DFT results

* LiBa$_{2}$NpO$_{6}$ (C2/m): r2SCAN shifted to the HSE06 gap energy at which direct absorption first reaches 1 per micrometre 3.79 eV, theoretical onset energy in excess of the band gap E$_{g}$ 0.82 eV, energy at which direct absorption first reaches 10 per micrometre 4.11 eV, absorption coefficient at 589 nm from direct transitions 0.00 per μm, maximum theoretical PV efficiency for a 0.5-micrometer-thick absorber (direct absorption only) 1.4 %
* Rb2CeBr2Cl4 (I4/mmm): r2SCAN+rVV10 theoretical E$_{g}$^dir 1.65 eV
* TlCdAsBr6 (P312): r2SCAN+rVV10 number of electrons in occupied 6s states per Tl atom 2.0, occupied Tl 6s band center relative to the valence band maximum -3.52 eV, number of electrons in occupied 6p states per Tl atom 0.8, number of electrons in occupied 4d states per Cd atom 10, occupied Cd 4d band center relative to the valence band maximum -7.65 eV, number of electrons in occupied 4s states per As atom 2.0
* Ca$_{2}$Ni$_{4}$SnGe$_{3}$ (P$\bar{4}$m2): DFT (r2SCAN) unscreened intraband plasma energy 4.69 eV, minimum principal-axis bare plasma energy ħω_p,min 3.30 eV, energy of the lowest plasmon mode 15.27 eV, localized surface plasmon resonance quality factor −ε$_{1}$/ε$_{2}$ at 633 nm 0.67, solar absorptance at zero transmittance 37 %, VLT (10 nm film) 41 %
* YPt$_{6}$B$_{2}$ (P6/mmm): DFT (r2SCAN) E$_{f}$ -0.75 eV/atom
* SnGe3I8 (R-3m), 119Sn Mössbauer spectrum: r2SCAN+rVV10 δ$_{IS}$ (Sn, rel. to CaSnO$_{3}$ or SnO$_{2}$) 4.06 mm/s, Sn quadrupole splitting -0.08 mm/s, zz component of the Sn electric-field-gradient tensor in its principal axis system 0.96 ×10²¹ V/m², quadrupole asymmetry parameter for tin 0.00
* Y$_{2}$Rh$_{3}$In (P$\bar{3}$m1): DFT (r2SCAN) modulus of rigidity 46.3 GPa, elastic modulus (E) 124 GPa, Poisson's coefficient ν 0.34, volumetric mass density 8.94 g/cm^3, incompressibility K 131 GPa, universal anisotropy 0.09
* Tl$_{3}$Cr$_{2}$Cl$_{7}$ (I4/mmm): r2SCAN+U+rVV10 mean Bader charge on thallium atoms 0.78 e, mean Bader charge on chromium atoms 1.38 e, mean Bader charge on chlorine atoms -0.73 e
* PaPdSi (P3m1): DFT (r2SCAN) worst-axis ρ$_{0λ}$ 29.5 ×10⁻¹⁶ Ω m²
* Sr$_{2}$La$_{4}$Mg$_{2}$RuO$_{12}$ (I4/mmm): DFT (r2SCAN) net magnetic moment μ 0.10 μB/atom
* YAgS2 (P2/m): DFT (r2SCAN) modulus of rigidity 18.5 GPa, elastic modulus (E) 49.9 GPa, Poisson's coefficient ν 0.35, volumetric mass density 4.64 g/cm^3, incompressibility K 48.1 GPa, universal anisotropy 3.6
* RuAlSi (P$\bar{1}$): DFT (r2SCAN) interband ε$_{2}$ at 0.5 eV 0.09, interband ε$_{2}$ at 0.75 eV 4.9, interband ε$_{2}$ at 1 eV 5.0, interband ε$_{2}$ at 1.25 eV 7.4, interband ε$_{2}$ at 1.5 eV 12, interband ε$_{2}$ at 2 eV 11
* CsRhF$_{4}$ (P$\bar{1}$): r2SCAN shifted to the HSE06 gap refractive index extrapolated to infinite wavelength 1.59, ε$_{∞}$ 2.54, refractive index at a wavelength of 589 nm 1.61, long-wavelength Δn 0.045, birefringence Δn at 589 nm 0.050, Abbe number 47
* SrRuAs$_{2}$ (P4/nmm): DFT (r2SCAN) wavelength of the reflectance dip 430 nm, dip reflectance 36 %
* La5SbSe4 (I4/mmm), 121Sb Mössbauer spectrum: r2SCAN+rVV10 δ$_{IS}$ (Sb, rel. to InSb) 1.03 mm/s, Sb quadrupole coupling constant -1.34 mm/s, zz component of the Sb electric-field-gradient tensor in its principal axis system 3.06 ×10²¹ V/m², quadrupole asymmetry parameter for antimony 0.00
* Nb$_{3}$Ru$_{4}$Al (P4/mmm): DFT (r2SCAN) mean atomic volume 15.2 Å^3/atom